RPBE ΔSCF on r²SCAN+rVV10 geometries gives a Cl atom (bonded to Ta, and to Ti of the surface; one of 4 alike) of intact adsorbed TaCl5 on bare TiN(100) surface (0.86 nm⁻² coverage) (remark: not checked against measurements) a ΔEB(Cl 2p3/2) + Φ(adsorbate-free surface), relative to the average over 5 Cl bonded to Ta in gaseous TaCl5 of -3.95 eV.

HSE06 ΔSCF on r²SCAN+rVV10 geometries predicts that a Cl atom (in Cl3Si; bonded to Si; one of 3 alike) of reacted SiHCl3 (split into Cl3HOSi (with OH from the slab, with no bond to the surface) and H (on Si)) on Si0.5Ge0.5(100), with OH on each dimer's Si and H on its Ge, on alternate sides of the row (coverage 0.82 per nm²) (remark: not checked against measurements; one random arrangement of the alloy; other products may be lower) has a Cl 2p3/2 binding energy shift relative to Cl bonded to Si in gas-phase SiHCl3 of -1.64 eV.

r²SCAN ΔSCF on r²SCAN+rVV10 geometries gives a Cl atom (in Cl4Ta; bonded to Ta; accepting an H bond from O; one of 3 alike) of the adsorbed product of the step O-H* + TaCl5 → O-TaCl4* + HCl on α-cristobalite SiO2(101) with 4.9 single silanols per nm² (coverage 0.61 per nm²) (remark: not checked against measurements; the product may have lower forms) a Cl 2p3/2 chemical shift referenced to gas-phase TaCl5, mean of 5 Cl bonded to Ta of -1.20 eV, an initial-state term of the Cl 2p3/2 core-level binding-energy shift relative to Cl with an Ta neighbour in gaseous TaCl5, averaged over 5 such atoms of -0.59 eV and a core-hole screening (final-state) term of the Cl 2p3/2 shift relative to Cl bonded to Ta in gaseous TaCl5, a 5-atom average of -0.61 eV.

HSE06 ΔSCF on r²SCAN+rVV10 geometries gives a Cl atom (in Cl3Si; bonded to Si, and to La of the surface; one of 3 alike) of reacted SiCl4 (split into Cl3Si (on La and O) and Cl (on La)) on pristine hexagonal La2O3(0001) (0.83 nm⁻² coverage) (remark: not checked against measurements; other products may be lower; a little less sure, as it converged slowly) a Cl 2p3/2 binding energy shift relative to Cl bonded to Si in gas-phase SiCl4 of -1.35 eV.

r²SCAN ΔSCF on r²SCAN+rVV10 geometries predicts that a Cl atom (bonded to Si, and to Ir of the surface) of intact adsorbed SiCl2 on bare Ir(111) slab (0.98 nm⁻² coverage) (remark: not checked against measurements; at best metastable, as a reacted form is lower) has a BE(Cl 2p3/2) + Φ(adsorbate-free surface) − BE(Cl 2p3/2, Cl bonded to Si in SiCl2 gas) of -1.82 eV, a Cl 2p3/2 BE shift, initial-state part (adsorbate-free surface WF added, reference: Cl bonded to Si in gas-phase SiCl2) of 1.06 eV and a Cl 2p3/2 BE shift due to final-state effects, referenced to Cl bound to Si in SiCl2 vapor (WF of the adsorbate-free surface added to the BE) of -2.88 eV.

r²SCAN ΔSCF on r²SCAN+rVV10 geometries gives a Cl atom (bonded to Ta, and to Cu of the surface; one of 4 alike) of intact adsorbed TaCl5 on bare Cu(111) slab (1.14 nm⁻² coverage) (remark: not checked against measurements) a ΔEB(Cl 2p3/2) + Φ(adsorbate-free surface), relative to the average over 5 Cl bonded to Ta in gaseous TaCl5 of -2.39 eV, an initial-state part of the Cl 2p3/2 shift (relative to Cl bonded to Ta in gaseous TaCl5, a mean over 5 such atoms, after adding the adsorbate-free surface's work function) of 0.14 eV and a final-state (screening) part of the Cl 2p3/2 shift (relative to Cl bonded to Ta in gaseous TaCl5, a mean over 5 such atoms, after adding the adsorbate-free surface's work function) of -2.53 eV.

PBEsol ΔSCF on r²SCAN+rVV10 geometries gives a Cl atom (in ClMoO2; bonded to Mo) of reacted MoO2Cl2 (split into ClMoO2 (on O and Zr) and Cl (on Zr)) on bare monoclinic ZrO2(001) (coverage 0.93 per nm²) (remark: not checked against measurements; the surface is metastable, as it has a lower form; other products may be lower) a Cl 2p3/2 binding energy shift relative to Cl bonded to Mo in gas-phase MoO2Cl2 of -1.76 eV.

HSE06 ΔSCF on r²SCAN+rVV10 geometries predicts that a Cl atom (in Cl4Ta; bonded to Ta; accepting an H bond from O; one of 2 alike) of reacted TaCl5 (split into Cl4Ta (on In and O) and Cl (on Ga)) on a-InGaZnO4 (6.9 OH/nm²) (0.86 nm⁻² coverage) (remark: not checked against measurements; one small patch, and a learned potential made the glass; the surface is metastable, as it has a lower form; other products may be lower) has a Cl 2p3/2 chemical shift referenced to gas-phase TaCl5, mean of 5 Cl bonded to Ta of -2.41 eV.

PBEsol ΔSCF on r²SCAN+rVV10 geometries predicts that a Cl atom (bonded to 3 Rh of the surface; one of 2 alike) of the adsorbed product of the step SiH2Cl* → SiH2* + Cl* (earlier: SiH2Cl2 dissociates at its bond to Cl) on bare Rh(111) slab (1.01 nm⁻² coverage) (remark: not checked against measurements; the product may have lower forms) has a BE(Cl 2p3/2) + Φ(adsorbate-free surface) − BE(Cl 2p3/2, Cl bonded to Si in SiH2Cl2 gas) of -2.51 eV.

r²SCAN ΔSCF on r²SCAN+rVV10 geometries predicts that a Cl atom (bonded to Si, and to Ni of the surface) of intact adsorbed SiMe2Cl2 on bare (010) surface of NiSi (space group Pnma, b < a and b < c) (0.89 nm⁻² coverage) (remark: not checked against measurements; the thin slab distorts; the surface is metastable, as it has a lower form; at best metastable, as a reacted form is lower) has a core-level Cl 2p3/2 binding-energy shift (relative to Cl bonded to Si in gaseous SiMe2Cl2, after adding the adsorbate-free surface's work function) of -0.69 eV, an initial-state part of the Cl 2p3/2 shift (relative to Cl bonded to Si in gaseous SiMe2Cl2, after adding the adsorbate-free surface's work function) of 1.53 eV and a final-state (screening) part of the Cl 2p3/2 shift (relative to Cl bonded to Si in gaseous SiMe2Cl2, after adding the adsorbate-free surface's work function) of -2.22 eV.

PBEsol ΔSCF on r²SCAN+rVV10 geometries gives a Cl atom (in Cl3Ti; bonded to Ti; Cl-Ti 2.17 Å) of the adsorbed product of the step TiCl4 → TiCl3* + Cl* on clean Ge(100)-p(2×2) with buckled dimers (0.78 nm⁻² coverage) (remark: not checked against measurements; the product may have lower forms; less sure, as electrons probably drifted into a level that the hole pulls down) a Cl 2p3/2 binding energy shift relative to Cl bonded to Ti in gas-phase TiCl4 of -2.60 eV.

PBEsol ΔSCF on r²SCAN+rVV10 geometries predicts that a Cl atom (in Cl3Hf; bonded to Hf, and to 2 W of the surface) of the adsorbed product of the step HfCl4 → HfCl3* + Cl* on p(2×1)-O/W(110) (0.5 ML, threefold hollow) (0.88 nm⁻² coverage) (remark: not checked against measurements; the product may have lower forms) has a BE(Cl 2p3/2) + Φ(adsorbate-free surface) − BE(Cl 2p3/2, Cl bonded to Hf in HfCl4 gas) of -1.99 eV.

r²SCAN ΔSCF on r²SCAN+rVV10 geometries gives a Cl atom (in ClMoO2; bonded to Mo) of reacted MoO2Cl2 (split into ClMoO2 (on Si) and Cl (on Si)) on clean Si(100)-p(2×2) with buckled dimers (0.85 nm⁻² coverage) (remark: not checked against measurements; other products may be lower) a Cl 2p3/2 binding energy shift relative to Cl bonded to Mo in gas-phase MoO2Cl2 of -2.66 eV, an initial-state contribution to the chlorine 2p3/2 chemical shift from chlorine bonded to molybdenum in MoO2Cl2 vapour of -0.78 eV and a screening contribution to the Cl 2p3/2 binding energy shift with respect to Cl bound to Mo in gaseous MoO2Cl2 of -1.88 eV.

PBEsol ΔSCF on r²SCAN+rVV10 geometries predicts that a Cl atom (bonded to Zr; accepting an H bond from N; one of 2 alike) of intact adsorbed ZrCl4 on Si3N4(10-10) (β phase, NH2: 4.5 nm⁻², NH: 4.5 nm⁻²) (0.76 nm⁻² coverage) (remark: not checked against measurements) has a Cl 2p3/2 binding energy shift relative to Cl bonded to Zr in gas-phase ZrCl4 of -3.26 eV.

PBEsol ΔSCF on r²SCAN+rVV10 geometries predicts that a Cl atom (in Cl3Ti; bonded to Ti; one of 2 alike) of reacted TiCl4 (split into Cl3Ti (on F, O and Zn) and Cl (on Zn)) on fluorinated wurtzite ZnO(10-10) with 11.9 F per nm² (0.75 nm⁻² coverage) (remark: not checked against measurements; the surface is metastable, as it has a lower form; other products may be lower) has a Cl 2p3/2 binding energy shift relative to Cl bonded to Ti in gas-phase TiCl4 of -0.73 eV.

RPBE ΔSCF on r²SCAN+rVV10 geometries predicts that a Cl atom (bonded to Ta, and to Ru of the surface; one of 2 alike) of intact adsorbed TaCl5 on bare Ru(0001) (coverage 0.99 per nm²) (remark: not checked against measurements) has a ΔEB(Cl 2p3/2) + Φ(adsorbate-free surface), relative to the average over 5 Cl bonded to Ta in gaseous TaCl5 of -1.93 eV.

r²SCAN ΔSCF on r²SCAN+rVV10 geometries predicts that a Cl atom (in Cl4Ta; bonded to Ta, and to Ti of the surface; Cl-Ta 2.53 Å, Cl-surface Ti 2.90 Å) of reacted TaCl5 (split into Cl4Ta (on Si and Ti) and Cl (on Ti)) on clean (001)-oriented C54 TiSi2 surface (0.64 nm⁻² coverage) (remark: not checked against measurements; the thin slab distorts; the surface is metastable, as it has a lower form; other products may be lower) has a ΔEB(Cl 2p3/2) + Φ(adsorbate-free surface), relative to the average over 5 Cl bonded to Ta in gaseous TaCl5 of -3.38 eV, an initial-state part of the Cl 2p3/2 shift (relative to Cl bonded to Ta in gaseous TaCl5, a mean over 5 such atoms, after adding the adsorbate-free surface's work function) of -1.17 eV and a final-state (screening) part of the Cl 2p3/2 shift (relative to Cl bonded to Ta in gaseous TaCl5, a mean over 5 such atoms, after adding the adsorbate-free surface's work function) of -2.21 eV.

r²SCAN ΔSCF on r²SCAN+rVV10 geometries predicts that a Cl atom (bonded to N of the surface) of reacted Cl2 (split into Cl (on N) and Cl (on Ga)) on bare GaN(10-10) surface (1.01 nm⁻² coverage) (remark: not checked against measurements; other products may be lower; less sure, as electrons probably drifted into a level that the hole pulls down) has a Cl 2p3/2 core-level shift (CLS) from Cl bonded to Cl in the free Cl2 molecule of -2.83 eV and a final-state contribution to the Cl 2p3/2 core-level shift relative to Cl bonded to Cl in gas-phase Cl2 of -2.60 eV.

PBEsol ΔSCF on r²SCAN+rVV10 geometries predicts that a Cl atom (bonded to In, and to Hf of the surface) of intact adsorbed InCl3 on a-HfO2 (6.7 OH/nm²) (0.84 nm⁻² coverage) (remark: not checked against measurements; one small patch, and a learned potential made the glass) has a Cl 2p3/2 binding energy shift relative to Cl bonded to In in gas-phase InCl3 of -2.69 eV.

HSE06 ΔSCF on r²SCAN+rVV10 geometries gives a Cl atom (bonded to Al; accepting 3 H bonds from N; one of 2 alike) of intact adsorbed AlCl3 on AlN(10-10) fully covered with Al-NH2 and N-H groups (one NH2 per top Al, one H per top N) (1.08 nm⁻² coverage) (remark: not checked against measurements) a Cl 2p3/2 binding energy shift relative to Cl bonded to Al in gas-phase AlCl3 of -4.31 eV.

HSE06 ΔSCF on r²SCAN+rVV10 geometries predicts that a Cl atom (in Cl2OW; bonded to W) of reacted WOCl4 (split into Cl2OW (on Al and O) and 2 × Cl (on Al)) on clean α-Al2O3(0001) surface (0.73 nm⁻² coverage) (remark: not checked against measurements; other products may be lower; less sure, as electrons probably drifted into a level that the hole pulls down) has a Cl 2p3/2 binding energy shift relative to Cl bonded to W in gas-phase WOCl4 of -1.65 eV.

r²SCAN ΔSCF on r²SCAN+rVV10 geometries gives a Cl atom (in ClH2Si; bonded to Si, and to Si of the surface) of reacted SiH2Cl2 (split into ClH2Si (on C and Si) and Cl (on Si)) on bare 4H-SiC(11-20) (coverage 0.93 per nm²) (remark: not checked against measurements; other products may be lower) a Cl 2p3/2 binding energy shift relative to Cl bonded to Si in gas-phase SiH2Cl2 of -0.39 eV, an initial-state contribution to the chlorine 2p3/2 chemical shift from chlorine bonded to silicon in SiH2Cl2 vapour of 1.79 eV and a screening contribution to the Cl 2p3/2 binding energy shift with respect to Cl bound to Si in gaseous SiH2Cl2 of -2.18 eV.

r²SCAN ΔSCF on r²SCAN+rVV10 geometries gives a Cl atom (bonded to B; one of 3 alike) of intact adsorbed BCl3 on a-Si2N2O carrying 1.7 NH2, 3.4 OH and 3.4 NH groups per square nanometre (0.85 nm⁻² coverage) (remark: not checked against measurements; one small patch, and a learned potential made the glass; the surface is metastable, as it has a lower form; a bond of the surface opens) a Cl 2p3/2 binding energy shift relative to Cl bonded to B in gas-phase BCl3 of -3.57 eV, an initial-state contribution to the chlorine 2p3/2 chemical shift from chlorine bonded to boron in BCl3 vapour of -2.23 eV and a screening contribution to the Cl 2p3/2 binding energy shift with respect to Cl bound to B in gaseous BCl3 of -1.34 eV.

RPBE ΔSCF on r²SCAN+rVV10 geometries predicts that a Cl atom (bonded to 3 Co of the surface) of the adsorbed product of the step WCl5 → WCl4* + Cl* on bare Co(0001) slab (1.19 nm⁻² coverage) (remark: not checked against measurements; the program warned about the relaxation's electronic state; the product may have lower forms) has a BE(Cl 2p3/2) + Φ(adsorbate-free surface) − BE(Cl 2p3/2, Cl bonded to H in HCl gas) of -4.00 eV.